{"compound": "CoGa2N3", "space_group": "P-4m2, #115", "method": "r2SCAN", "ρ_calc [g cm⁻³]": 6.10, "energy relative to competing phases [meV atom⁻¹]": 112, "energy of cohesion [eV/atom]": 4.45, "total density of states (TDOS) at E_F [per eV per atom]": 0.26}
{"compound": "InK9N60Rb10", "space_group": "P1, #1", "method": "derived from HSE06, and from the study of self-trapping (r2SCAN+rVV10, with the carrier's self-interaction removed), with any spin-orbit correction", "calculated bandgap with any SOC correction, minus the depth of the hole polaron level [eV]": 1.96}
{"compound": "Pb3Se2S", "space_group": "Pmmn", "method": "r2SCAN+rVV10", "V/N [Å3/atom]": 28.0}
{"compound": "AlMnO7Re", "space_group": "P-3, #147", "method": "r2SCAN+U+rVV10", "remark": "the magnetic order is undecided", "max. atomic moment [Bohr magnetons]": 2.58, "magnetization [T]": 0.31, "energy gain of the FM state over the most stable alternative spin configuration [meV per magnetic atom]": 0.0}
{"compound": "BaCa2O7Ru2", "space_group": "Cmc2_1, #36", "method": "r2SCAN+rVV10", "shear modulus [GPa]": 67, "Young's modulus (Y) [GPa]": 177}
{"compound": "BIr28Zn28", "space_group": "P3, #143", "system": "non-spin-polarized", "method": "r2SCAN", "ρ_calc [g cm⁻³]": 15.28, "energy of cohesion [eV/atom]": 4.51, "total density of states (TDOS) at E_F [per eV per atom]": 0.35}
{"compound": "BrI2La", "space_group": "Cmcm, #63", "system": "(023) surface plane", "method": "r2SCAN+rVV10", "surface energy per unit area [J/m²]": 0.12}
{"compound": "α-osmium tetraphosphide", "experimental value": "density = 6.78 g/cm³ (r (CdP4 type), 298 K, X-ray density)", "method": "r2SCAN", "ρ_calc [g cm⁻³]": 6.72, "energy relative to competing phases [meV atom⁻¹]": 17, "energy of cohesion [eV/atom]": 4.78}
{"compound": "AsO5Sb", "space_group": "Pnma, #62", "method": "HSE06", "calculated direct band gap [eV]": 3.41, "calculated E_gap with SO coupling [eV]": 3.39}
{"compound": "Na5In2Ga3O10", "space_group": "I-4", "system": "(310) surface", "method": "r2SCAN+rVV10", "surface energy per unit area [J/m²]": 1.31}
{"compound": "B20InNi21", "space_group": "Pm-3m, #221", "method": "r2SCAN", "K_0 [GPa]": 228}
{"compound": "InLaNd2O6", "space_group": "P2_1/c, #14", "method": "a learned potential, harmonic, on a structure that the potential relaxed and DFT didn't", "wavenumber of the lowest-lying q = 0 optical phonon computed with an ML potential (negative for an unstable mode) [cm^-1]": 59, "MLIP highest zone-center phonon frequency without the non-analytical correction [cm^-1]": 613, "lowest phonon frequency at cell-doubling wavevectors from a machine-learning potential (negative if imaginary) [cm^-1]": -36, "frequency of the most unstable phonon mode with a machine-learned interatomic potential (negative, or 0 if all modes are stable) [cm^-1]": -36, "upper limit of the phonon spectrum predicted by an ML potential [cm^-1]": 625}